{"compound": "orthorhombic ScNbF8", "space_group": "Amm2", "method": "GW (G0W0 from PBEsol)", "photon energy at which the absorption coefficient reaches 10 μm⁻¹ [eV]": 8.959, "reflectance (589 nm) [%]": 4.827, "refractive index at a wavelength of 589 nm": 1.563, "absorption index k at 589 nm": 0.000, "refractive index at a wavelength of 193 nm": 1.683, "absorption index k at 193 nm": 0.000}
{"compound": "trigonal InGa4AlN6", "space_group": "P3", "system": "uniaxial strain ∥ [0001]: -1.5%", "method": "HSE", "photon energy at which the absorption coefficient reaches 10 μm⁻¹ [eV]": 4.199, "reflectance (589 nm) [%]": 15.24, "refractive index at a wavelength of 589 nm": 2.281, "absorption index k at 589 nm": 0.000, "refractive index at a wavelength of 193 nm": 2.756, "absorption index k at 193 nm": 0.783}
{"compound": "orthorhombic InB3N2P2", "space_group": "Pmm2", "system": "(010) plane strained biaxially by +1.5%", "method": "mBJ", "photon energy at which the absorption coefficient reaches 10 μm⁻¹ [eV]": 1.185, "reflectance (589 nm) [%]": 32.20, "refractive index at a wavelength of 589 nm": 3.014, "absorption index k at 589 nm": 1.292, "refractive index at a wavelength of 193 nm": 2.006, "absorption index k at 193 nm": 0.882}
{"compound": "Pb2ZrSnO6", "space_group": "P4/mmm", "method": "evGW@r2SCAN", "photon energy at which the absorption coefficient reaches 10 μm⁻¹ [eV]": 4.150, "reflectance (589 nm) [%]": 17.98, "refractive index at a wavelength of 589 nm": 2.473, "absorption index k at 589 nm": 0.000, "refractive index at a wavelength of 193 nm": 2.871, "absorption index k at 193 nm": 1.756}
{"compound": "cubic KNbO3", "system": "uniaxial strain ∥ [001]: +2%", "method": "GGA-PBEsol", "photon energy at which the absorption coefficient reaches 10 μm⁻¹ [eV]": 2.357, "reflectance (589 nm) [%]": 25.07, "refractive index at a wavelength of 589 nm": 3.005, "absorption index k at 589 nm": 0.049, "refractive index at a wavelength of 193 nm": 1.704, "absorption index k at 193 nm": 0.529, "expt.": "unstrained KNbO3 (Amm2): refractive index 2.21 (single crystal)"}
{"compound": "perovskite MgGeO3", "space_group": "Pnma", "method": "SG4", "photon energy at which the absorption coefficient reaches 10 μm⁻¹ [eV]": 4.102, "reflectance (589 nm) [%]": 12.30, "refractive index at a wavelength of 589 nm": 2.080, "absorption index k at 589 nm": 0.000, "refractive index at a wavelength of 193 nm": 2.131, "absorption index k at 193 nm": 0.631, "expt.": "MgGeO3 (phase not stated): refractive index 1.759 (at 589 nm, greatest principal value)"}
{"compound": "rhombohedral KBiZr2O6", "space_group": "R3", "method": "r²SCAN", "photon energy at which the absorption coefficient reaches 10 μm⁻¹ [eV]": 4.325, "reflectance (589 nm) [%]": 15.10, "refractive index at a wavelength of 589 nm": 2.271, "absorption index k at 589 nm": 0.000, "refractive index at a wavelength of 193 nm": 2.304, "absorption index k at 193 nm": 1.794}
{"compound": "cubic Rb2AgLuF6", "space_group": "Fm-3m", "method": "GGA-PBEsol", "remark": "doubtful: two programs disagree under PBEsol", "photon energy at which the absorption coefficient reaches 10 μm⁻¹ [eV]": 5.588}